formula  symmetry  system  method  remark  phonon frequency (below which 50% of the heat is carried) [THz]  phonon mean free path (below which 50% of the heat is carried) [nm]
periclase (magnesia)  -  As_{O}, defects of charge -1 at 1×10²⁰ cm⁻³, 300 K, single-mode relaxation time approximation, no scattering by free electrons or holes  PBEsol (partly with r2SCAN force constants) + T-matrix and Boltzmann transport  the same calculation in r2SCAN missed its lab check on dopants that give free carriers; the defect's scattering is probably a little low  5.4  28
4H-SiC  P63mc  Cr on C's site, 4H polytype, quasi-cubic (k) C site, charge +1, 3 unpaired electrons, Cr relaxed off the site, like an interstitial beside a vacancy, no free-carrier scattering, 1e20 defects/cm³, 300 K, relaxation-time approximation  HSE06 (partly with r2SCAN force constants) + T-matrix and Boltzmann transport  the same calculation in r2SCAN missed its lab check on dopants that give free carriers; the defect's scattering is probably a little low; leaves out scattering by the defect's spin or reorientation; from a small supercell, whose images affect the defect strongly  2.3  2200
cubic boron phosphide  -  Sb_{B}, 1 × 10²⁰ cm⁻³ defects in the +1 charge state, 1 unpaired electron each, at 300 K in the relaxation time approximation, excluding scattering by free carriers  HSE06 (partly with r2SCAN force constants) + T-matrix and Boltzmann transport  the same calculation in r2SCAN missed its lab check on dopants that give free carriers; leaves out scattering by the defect's spin or reorientation; from a small supercell, whose images affect the defect strongly  6.0  100
diamond (carbon)  -  In_{C}, within the relaxation time approximation at 300 K, 1 × 10^20 defects per cm^3, each with charge +1 and 2 unpaired electrons, no scattering by free carriers  r2SCAN + T-matrix and Boltzmann transport  this method missed its lab check on dopants that give free carriers; leaves out scattering by the defect's spin or reorientation; rough, as its spin state depends on the k-points  11  99